Simulation summary

crystal, system, method, remark, result
"Co(CH2CHCH2)(CO)3 adsorbed on (110)-oriented, Al/Co-terminated CoAl after prior adsorption of 6.3 CH3 per nm²", 1.6 nm² surface supercell, rev-vdW-DF2, the program warned about an electronic state, "r_max(Co–C), adsorbate-internal bonds 2.12 Å; longest C-C bond length in the adsorbate 1.42 Å; r_max(C–O), adsorbate-internal bonds 1.16 Å"
β-Si3N4(0001) with NH2 and NH coverages of 6.0 and 6.0 nm⁻², "band of the scissor of NH2 bonded to two Si (one mode per cell) at the reacting site before the step N-MoCl4* + NH3 → N-MoCl3(NH2)* + HCl (earlier: MoCl5 binds at N-H and loses Cl as HCl; one surface proton had also moved), 1.5 nm² supercell", r²SCAN+rVV10, not checked against measurements, absolute IR intensity A per cell (E-field perpendicular to the surface) 24 km/mol